Q: What does r²SCAN+rVV10 give for the ligand transfer O* + SF4 → O-SF3* + F*, which hands F to a top Si atom (originally bonded to 4 O) on amorphous SiO$_2$ containing 1.4 free OH per nm² (1.45 nm² cell) (remark: one patch of a glass that a learned potential made; the site is in a strained three-membered ring; the surface is metastable, as it has a lower form)?
A: The ZPE correction to the activation energy from the adsorbed state is 0.02 eV, the ZPE(TS) − ZPE(separated reactants) is 0.04 eV and the ΔZPE of adsorption before reaction is 0.02 eV.

Task: estimate the r²SCAN+rVV10 result for the reaction Si-H* + InMe3 → Si-InMe2* + CH4 (ligand exchange on a hydrogen-ended surface) on H-covered Si(100)-(2×1) at 1 ML (one H per dimer atom) (1.18 nm² cell).
Answer: ZPE correction to the activation barrier, relative to the adsorbed state -0.03 eV, zero-point correction to E$_{TS}$, with the separated reactants as the zero of energy 0.01 eV, zero-point correction to E$_{ads}$ before reaction 0.03 eV and change in the reaction energy on including ZPE, for separated reactants going to separated products 0.09 eV